HfNb<sub>4</sub>WC<sub>4</sub> (P-1, #2) | HSE06 hybrid DFT | DOS near E<sub>F</sub> (about ±0.4 eV): 0.332 states/eV per atom
AgAlO2 (P63/mmc) | TASK | computed largest energy gap near the Fermi level: 2.395 eV | computed energy of the lowest unoccupied state relative to the highest occupied state: 2.395 eV [experimental value: AgAlO2 (β, cristobalite type): band gap 2.83 eV]
cesium lead bromide (Cmcm, #63), selenium substituting for bromine (4-fold site), 1-in-18 replacement | DFT (PBEsol) (remark: doubtful) | substitutional energy: 2.36 eV
Cr<sub>2</sub>GaN (R3m, #160) | DFT (PBEsol) | mean atomic volume: 10.7 Å3/atom
Ag<sub>2</sub>SiS<sub>3</sub> (Cmc2<sub>1</sub>, #36) | DFT (PBEsol) (remark: without LO-TO splitting) | ω<sub>max</sub>(Γ): 557 cm^-1
hexagonal LaH3O3 (P63/m), (0001) surface, 5.7 Å film | r2SCAN+D3(BJ)+SOC | surface energy: 0.86 J m⁻²
LaPd<sub>2</sub>Au (Pmma, #51), (001) face, slab thickness = 13.7 Å | r2SCAN meta-GGA | ⟨d<sub>NN</sub>⟩: 2.761 Å | film thickness measured between the outermost atomic centers: 12.04 Å | shortest nearest-neighbor distance: 2.671 Å
Au<sub>8</sub>Ag<sub>3</sub>Al<sub>2</sub> (Cmmm, #65) | r2SCAN+SOC | DOS near E<sub>F</sub> (about ±0.4 eV): 0.301 states/eV per atom
BeCdO2 (I-42d), (110) surface, 8.2 Å film | optB86b-vdW | E<sub>vac</sub> − E<sub>VBM</sub>: 5.99 eV
NbTi<sub>3</sub>O<sub>8</sub> (Cm, #8), nitrogen substituting for oxygen (site 3 of 8), 1-in-24 replacement | DFT (PBEsol) | substitutional energy: 2.53 eV
Mg<sub>3</sub>PdZn, (110)-oriented film, ~9 Å thick, indexed on the ordered crystal's axes, outermost Mg replaced by In | HSE06 hybrid DFT | computed band gap E<sub>g</sub>: 0.00 eV
Y6CoCu5 (Immm) | r2SCAN meta-GGA | formation enthalpy: -0.19 eV/atom